1. wurtzite GaN [P63mc], Cd on Ga's site next to interstitial F, charge -1, spin 1/2, about C1 symmetry, nucleus: N with 3 Ga at 1.88 to 2.02 Å and 1 Cd at 2.52 Å, with the most spin: PBEsol on HSE06 geometries ¹⁴N isotropic hyperfine coupling constant 17.6 MHz, dipolar hyperfine coupling T of ¹⁴N (A∥ = A_iso + 2T) 26.9 MHz, quadrupolar coupling constant C_Q for nitrogen-14 3.25 MHz, integrated spin magnetization in the atom's Voronoi volume 0.572 electrons
2. dissociation of adsorbed Rh(cyclo[CCHCHCHCH])(C₂H₄)₂ into Rh(C₂H₄)₂* and cyclo[CCHCHCHCH]* on Rh(100): harmonic transition-state theory on rev-vdW-DF2 (remark: this method missed its lab check on barriers; the saddle has no imaginary mode on a rigid slab) log₁₀(k_−1/s⁻¹), reverse step, per site with θ = 1 for each reacting adsorbate, T = 300 °C 9.3
3. Ru(0001) with a (2×2) O adlayer at quarter-monolayer coverage in hcp hollows, band of the up-and-down vibration of H bonded to three Ru (2 modes per cell) at the reacting site after the step H2 → H* + H* (H2 dissociates at a bond to H), 1.0 nm² surface cell: PBEsol (remark: such values missed their lab check in r2SCAN+rVV10; the product may have lower forms) mean harmonic wavenumber weighted by IR intensity 1178 cm^-1
4. amorphous SiO2 with 4.1 OH per nm², etch step (*O)2SiF2 + ClF3(g) → (*O)SiF3 + *OClF2 (ClF3 breaking the Si-O back bond; once the site has reacted with 1 HF), at the Si that starts bonded to F at 1.57, F at 1.58, O at 1.60 and O at 1.61 Å, whose 1.61 Å bond breaks, 1.45 nm² cell: r2SCAN+rVV10 (remark: one patch of a glass that a learned potential made; one site of one small amorphous model; the surface is metastable, as it has a lower form; charges from the smooth valence density) net Bader charge on the Si atom involved in the reaction at the transition state 3.29 e, net Bader charge on the O atom involved in the reaction at the transition state -1.59 e, net Bader charge on the Cl atom involved in the reaction at the transition state 1.30 e, net Bader charge on the F atom involved in the reaction at the transition state -0.82 e
5. amorphous multicomponent oxide with In, Ga and Zn cations in a mole ratio of 5:1:3, O atom (bonded to 3 In and 1 Zn; to 4 In without the defect; 1.46 Å from the defect) at an O vacancy with one H 3.7 Å away (charge +1; as H on metal; the missing O was bonded to 3 In and 1 Zn; the metals nearest to the vacant site are Zn at 1.6 Å, In at 2.1 Å, In at 2.6 Å, Zn at 3.0 Å and In at 3.0 Å): r2SCAN (remark: not checked against measurements; a learned potential made the glass; without the cell's charged background, about 0.2 eV higher per unit of positive charge; with the core hole its sign may differ) O 1s BE shift (initial state only) vs. mean O BE of the defect-free film -0.06 eV, initial-state chemical shift of the O 1s XPS binding energy from the same atom's defect-free value -0.30 eV
6. gas-phase dissociative ionization e⁻ + MgCp(NHtBu) → Mg(NHtBu)⁺ (rearranged) + Cp + 2 e⁻: PBE0-D3(BJ)//ωB97X-D3(BJ) (remark: not checked against measurements) thermodynamic energy threshold E_thr at 0 K 10.14 eV
7. amorphous multicomponent oxide with In, Ga and Zn cations in a mole ratio of 1:4:1, O atom (bonded to 2 Ga and 1 Zn at 1.82 to 2.00 Å), quenched sample no. 3, free of defects: HSE06 on r2SCAN geometries (remark: such values missed their lab check; a learned potential made the glass) ¹⁷O quadrupolar coupling constant C_Q 6.04 MHz
8. hydrolytic cleavage in water of the silicon–chlorine bond on a halogen-etched silicon surface modeled as a Si(SiH₃)₃–Cl cluster, associative route in pure H₂O, 2 explicit waters in addition to the reactants: ωB97M-V/SMD//B3LYP-D4 (remark: this method missed its lab check) largest free energy barrier at 25 °C measured from the reactants or any preceding minimum 30.8 kJ/mol, base-10 logarithm of the per-bond Eyring rate (s⁻¹) in neat water at 25 °C 7.4
9. wurtzite AlN [P6₃mc], aluminum-site vanadium, spin magnetic moments of 0 and 1 μB in charge states +2 and +1, respectively: DD-r2SCAN (remark: such values missed their lab check) vertical emission energy for radiative capture of an electron by the defect in charge state +2 4.16 eV, vertical photoionization energy for electron emission from charge state +1 5.83 eV, vertical photoluminescence energy for hole capture at charge +1 0.82 eV, vertical optical ionization energy, hole to the valence band, initial charge state +2 2.49 eV
10. one C atom on free-standing monolayer 1H-WS₂ with a double S vacancy spanning both faces at minimum separation: transition-state theory on r2SCAN+rVV10 (remark: not checked against measurements; bonds of the sheet break open; only between two bound sites, not for getting free; leaving the opening costs more; rough, by a factor of ten or more; no tunnelling) log10 k (k in s⁻¹) for crossing the sheet's penetration barrier at 25 °C, starting from the landing site 4.5, log10 of the prefactor for crossing the barrier through the sheet in s⁻¹, from where it lands, 25 °C 13.1, log10 k (k in s⁻¹) for crossing the sheet's penetration barrier at 400 °C, starting from the landing site 9.3, log10 of the prefactor for crossing the barrier through the sheet in s⁻¹, from where it lands, 400 °C 13.1
11. amorphous Si3N4 with 4.3 NH2 and 4.3 NH per nm², band of the rock of NH2 bonded to Si (the higher in wavenumber of 2 such; one mode per cell) at the reacting site before the step N-H* + SiMe3(NMe2) → N-SiMe3* + HNMe2, 1.2 nm² cell: PBEsol (remark: not checked against measurements; one small patch, and a learned potential made the glass; rough, from few k-points) I_IR per cell (in-plane, x + y) 160 km/mol
12. amorphous In-Ga oxide (In:Ga = 2:1), O atom (bonded to 3 In and 1 Ga; 3.99 Å from the defect) (the lower in coupling of 2 such) at interstitial H (charge -1; as H on metal; nearest metals Ga at 1.6 Å, In at 2.5 Å, In at 2.8 Å, In at 3.0 Å and Ga at 3.2 Å): LAK on r2SCAN geometries (remark: such values missed their lab check; a learned potential made the glass; usually not the lowest form at this charge) ¹⁷O quadrupolar coupling constant C_Q -2.79 MHz
13. rutile SnO2 [P42/mnm], Ru on Sn's site, charge +1, spin 3/2, about D2h symmetry, nucleus: Ru with 6 O at 1.95 to 1.98 Å, part of the defect and with the most spin: HSE06 (remark: transition-metal guests' couplings missed their lab check; the orbital term is left out, and may be large) principal ¹⁰¹Ru hyperfine coupling constant of smallest magnitude 63.9 MHz, intermediate-magnitude principal value of the ¹⁰¹Ru hyperfine tensor 68.2 MHz, ¹⁰¹Ru A-tensor eigenvalue with the largest absolute value 68.5 MHz, core-polarization part of the isotropic ¹⁰¹Ru hyperfine coupling 21.1 MHz
14. aqueous [SbOF₄(OH)]²⁻/[SbF₄(OH)]²⁻ couple (2 H⁺ and 2 e⁻ consumed, H₂O released): ωB97M-V/SMD//B3LYP-D4 with 12 explicit outer waters plus a DLPNO-CCSD(T) correction found without them (remark: the method's mean absolute error on like measurements is 0.08 V) standard potential E° vs. SHE 0.50 V
15. gaseous AsH2(CF3), name: (trifluoromethyl)arsine: binary-encounter-Bethe (BEB) theory on G0W0 levels//ωB97X-D3(BJ) (remark: not checked against measurements) ⟨σ_ion v⟩ for Maxwellian electrons at kT_e = 2 eV 1.1e-16 m³/s, ⟨σ_ion v⟩ for Maxwellian electrons at kT_e = 3 eV 1.1e-15 m³/s, ⟨σ_ion v⟩ for Maxwellian electrons at kT_e = 5 eV 8.3e-15 m³/s, ⟨σ_ion v⟩ for Maxwellian electrons at kT_e = 10 eV 5.1e-14 m³/s
16. a-InGaZnO₄ (cooling rate 3 K/ps), O atom (neighbours Zn at 1.88 Å (which has 4 O), In at 2.09 Å (5 O), In at 2.09 Å (6 O)), pristine, quenched model 8, 1 eV broadening, energies calibrated against the measured ZnO peak: r2SCAN with a full core hole (remark: such values missed their lab check; a learned potential made the glass) onset energy of the oxygen K-edge NEXAFS spectrum at the 0.25 Mb level 531.37 eV, O K-edge absorption centroid position in the 528–548 eV window 538.26 eV, energy of the 1st of 4 peaks in the oxygen K-edge X-ray absorption spectrum 532.6 eV, E_peak (O K-edge XAS, 2nd of 4 peaks) 534.6 eV, position of the 3rd of 4 oxygen K-edge X-ray absorption peaks 538.1 eV, photon energy of the 4th of 4 absorption maxima at the oxygen K edge 540.0 eV
17. amorphous In-Zn-O with In:Zn = 1:2, O atom (bonded to 2 In and 2 Zn; to 2 In and 3 Zn without the defect; 2.87 Å from the defect) at an O vacancy holding two H (charge +2; as one H on metal and a hydroxyl; the missing O was bonded to 2 In and 2 Zn; nearest metals In at 2.1 Å, Zn at 2.1 Å, Zn at 2.4 Å, In at 2.8 Å and Zn at 3.0 Å): LAK on r2SCAN geometries (remark: such values missed their lab check; a learned potential made the glass) ¹⁷O quadrupolar coupling constant C_Q 1.74 MHz
18. zinc-blende GaP [F-43m], defect pair of hydrogen in an interstitial position and phosphorus-site nitrogen (Hᵢ–N_{P}), defect charge 0, electron spin 1/2, point symmetry close to C_3v: PBEsol on HSE06 geometries total net spin on gallium atoms 0.46 electrons, total net spin on hydrogen atoms 0.19 electrons, total net spin on nitrogen atoms 0.07 electrons, total net spin on phosphorus atoms 0.28 electrons
19. otherwise H-saturated 3C-SiC(001)-2×1 slab, reaction SiH2(g) + CH3* → CH2(SiH3)* (insertion in a surface bond) at a surface Si atom, next to an H-covered Si atom, in-plane cell area 1.52 nm²: r2SCAN+rVV10 transition-state interatomic distance of the Si–C bond made in the reaction 2.31 Å, transition-state interatomic distance of the Si–H bond made in the reaction 1.51 Å, R(C-H) in the transition-state geometry, bond broken 1.54 Å, lower bound on ν_imag at the transition state 1129 cm^-1
20. extra Sc atom in hydrogenated amorphous silicon carbide (SiC:H) with 42% H, total cell charge 0, mean over cells of the lowest-energy site: DD-PBE0 on r2SCAN geometries (remark: not checked against measurements; the glass is a bond-switching model; charge or spin leaves the guest in some cells) solution energy relative to a free Sc atom -3.15 eV
21. the gas-phase protolysis VOCl3 + CH3OH → VO(CH3O)Cl2 + HCl: transition-state theory with Eckart tunneling on PBE0-D3(BJ)//ωB97X-D3(BJ) (remark: the same calculation in ωB97M-V missed its lab check on rates) log10 of the high-pressure-limit rate constant (cm³ molecule⁻¹ s⁻¹) at 100 °C -18.7, log10 of the high-pressure-limit rate constant (cm³ molecule⁻¹ s⁻¹) at 200 °C -17.7, log10 of the high-pressure-limit rate constant (cm³ molecule⁻¹ s⁻¹) at 300 °C -17.1, log10 of the high-pressure-limit rate constant (cm³ molecule⁻¹ s⁻¹) at 400 °C -16.6
22. amorphous In-Ga-O with In:Ga = 1:1, O atom (bonded to 2 In and 1 Ga; 2.57 Å from the defect) at two interstitial H from a split H2 (charge 0; as one H on metal and a hydroxyl; the metals nearest to either H are In at 1.8 Å, Ga at 2.3 Å, In at 2.7 Å, In at 2.7 Å and In at 2.8 Å): HSE06 on r2SCAN geometries (remark: such values missed their lab check; a learned potential made the glass) ¹⁷O quadrupolar coupling constant C_Q 5.67 MHz
23. bond scission step Si₃H₈* → SiH₃SiHSiH₃* + H* on the Ni/Si-terminated (111) facet of NiSi at an initial coverage of 6.9 Cl* per nm², supercell area of 1.16 nm²: rev-vdW-DF2 (remark: this method missed its lab check on clean surfaces' barriers; an adsorbed state may be short-lived; no saddle was found on the path) E_max(proposed path) − E(adsorbed reactant) 0.87 eV
24. AlFI₂ on Al-terminated Ni₂Al₃(10-11): rev-vdW-DF2 (remark: this method missed its lab check) adsorption energy ΔE_ads (exothermic negative) -2.79 eV, E_form using solid Al and HF, HI and H₂ gases as references -5.83 eV